First-principles data

PuIn in P4/mmm, (110) surface, 6.6 Å film
functional: DFT (LDA)
E_vac − EF: 3.93 eV

cubic intermetallic DyAl in No. 221, (110) face, t_film = 5.0 Å
functional: DFT-PBEsol
E_vac − EF: 3.01 eV

In2AlN3 in P-3m1, (11-20) surface, 9.4 Å film
functional: DFT (LDA)
E_vac − EF: 4.86 eV

tetragonal palladium phosphide Pd₄P in No. 88, (110) face, t_film = 7.2 Å
functional: r²SCAN+rVV10
E_vac − EF: 4.81 eV

tetragonal intermetallic Ag₄CuZn₅ in No. 123, (110) face, t_film = 8.4 Å
functional: hybrid DFT (HSE06)
E_vac − EF: 4.39 eV

hexagonal intermetallic Y₃Pt₂AuZn₃ in No. 189, (10-10) face, t_film = 6.3 Å
functional: hybrid DFT (HSE06)
E_vac − EF: 3.24 eV

Au5Zn2 in C2/c, (001) surface, 7.3 Å film
functional: r²SCAN+D3(BJ)-ATM
E_vac − EF: 4.92 eV

TaRh, (001) film, about 11 Å thick ({0001} on the underlying hexagonal axes)
functional: DFT (LDA)
E_vac − EF: 4.76 eV

orthorhombic intermetallic ScTiNi in No. 62, (001) face, t_film = 14.7 Å
functional: vdW-DF-cx
E_vac − EF: 3.09 eV

tetragonal intermetallic Zr₄AuAg in No. 123, (110) face, t_film = 9.2 Å
functional: hybrid DFT (HSE06)
E_vac − EF: 3.82 eV

PtPdCu2, (110) film, about 8 Å thick
functional: OFR2
E_vac − EF: 5.17 eV

ZrRh8Sb2 in Immm, (001) surface, 12.1 Å film
functional: hybrid DFT (HSE06)
E_vac − EF: 4.91 eV

rhombohedral intermetallic Ni₂CuAl₅ in No. 160, (11-20) face, t_film = 4.2 Å
functional: DFT-PBEsol
E_vac − EF: 4.42 eV

hexagonal intermetallic GdPt₂In in No. 194, (10-10) face, t_film = 7.9 Å
functional: hybrid DFT (HSE06)
E_vac − EF: 3.81 eV

cubic intermetallic WMnFeAl in No. 216, (110) face, t_film = 6.2 Å
functional: SOGGA
E_vac − EF: 4.86 eV

Y3Ir in Pnma, (010) surface, 4.6 Å film
functional: r²SCAN+SOC
E_vac − EF: 2.69 eV

RuNiCuAl2 in I4mm, (110) surface, 4.2 Å film
functional: HISS
E_vac − EF: 4.94 eV

monoclinic hafnium zirconium titanium telluride Hf₂ZrTiTe₈ in No. 12, ultrathin sheet, 2 ML
functional: r²SCAN+rVV10
E_vac − EF: 4.96 eV

tetragonal intermetallic Y₅RuCu₄ in No. 123, (110) face, t_film = 9.6 Å
functional: DFT (r2SCAN)
E_vac − EF: 3.38 eV

intermetallic YNiCu, (110)-oriented film, thickness: approx. 9 Å, indexing: ordered cell, substitution: Zn for outermost Cu
functional: DFT-PBEsol
E_vac − EF: 3.39 eV

trigonal hafnium titanium bismuth phosphide Hf₃TiBi₂P₂ in No. 156, (11-20) face, t_film = 9.4 Å
functional: DFT-PBEsol
E_vac − EF: 4.11 eV

trigonal SiTe in No. 164, ultrathin sheet, 2 ML
functional: rVV10
remark: doubtful
E_vac − EF: 3.97 eV

orthorhombic scandium zirconium nitride Sc₄ZrN₅ in No. 71, (010) face, t_film = 8.9 Å
functional: r²SCAN+SOC
E_vac − EF: 2.34 eV

tetragonal barium strontium bismuth oxide Ba₂Sr₄Bi₃O₂ in No. 139, (100) face, t_film = 7.6 Å
functional: HSEsol
E_vac − EF: 2.98 eV